Simulation summary

| crystal | space group | case | theory | E_surf [J m⁻²] | measured |
|---|---|---|---|---|---|
| Pd | Fm-3m | (001) surface, 9.8 Å film | PBEsol | 1.92 | Pd (fcc, Fm-3m): mean surface energy = 2.1 J/m² |